Computed values

According to r2SCAN meta-GGA, the (0001) surface of Zr3SnB5 (space group P-3m1) has a work function φ of 4.87 eV.
At the r2SCAN meta-GGA level, the Fe3Al2 (0 5 1) surface (space group Pmmm) shows a work function φ of 4.67 eV.
At the DFT (PBEsol) level, the Mg2Zr7C3N6 (2-1-12) surface (space group P-31m) shows a work function φ of 3.16 eV.
At the r2SCAN meta-GGA level, the Ti3AlGeSi4 (1 1 8) surface (space group I41/amd) shows a work function φ of 4.27 eV.